Computed values

| Compound | Symmetry | System | Functional | Remark | Result |
|---|---|---|---|---|---|
| delafossite AgAlO2 | R-3m | H substituting for O, 1 in 14 | HSE | - | energy of substitution 4.82 eV |
| Ca2AuCu3Ge4 | P-4m2 | In substituting for Au, 1 in 4 | r²SCAN | - | unit-cell parameter a 4.162 Å; c-axis lattice parameter 10.46 Å; mean dopant–neighbour distance over the 4 closest atoms 2.648 Å; atomic volume change ΔΩ/Ω_0 0.684 % |
| Au2Ag3 | Immm | (001) surface, 21.5 Å film | GGA-PBEsol | - | surface formation energy 1.13 J m⁻² |
| HCuOF | P21/c | Ag substituting for Cu, 1 in 8 | r²SCAN | - | computed gap between the highest occupied and lowest unoccupied levels 0.767 eV |
| Y3Cu9ZnGa5 | C2/m | small pair separation | r²SCAN | - | D(E) averaged from about 0.4 eV below to about 0.4 eV above E_F 0.447 states/eV per atom; pair interaction energy (negative = attractive) 0.036 eV |
| (11-20)-oriented KMnVF6 surface | P312 | film 5.5 angstroms in thickness | WC | - | total magnetic moment per atom 0.78 Bohr magnetons per atom |
| weberite-type Na2NiCrF7 | - | - | GGA-PBEsol | doubtful | hole effective mass (harmonic mean over directions) 5.957 m_e |
| Sc4CdZnO8 | F-43m | neutral oxygen monovacancy (V_{O}) (next to 1 Cd and 3 Sc), 28-atom supercell, referenced to the pure elements | HSE | doubtful: it includes the strain energy of another functional's geometry | E_form 5.00 eV |